Simulation summary

According to DD-PBE0 on HSE06 geometries, a pair made of a Si-for-Al substitution and a missing N atom in AlN (aluminium nitride) (charge -1, spin 1/2, about Cs symmetry, nucleus: Al with 4 N at 1.89 to 1.91 Å, 3.33 Å from the atom with the most spin, mean of 2 alike) (remark: the isotropic part lacks core polarization) has an isotropic ²⁷Al hyperfine coupling a of 17.9 MHz and an axial ²⁷Al hyperfine coupling b (A∥ = a + 2b) of 1.11 MHz.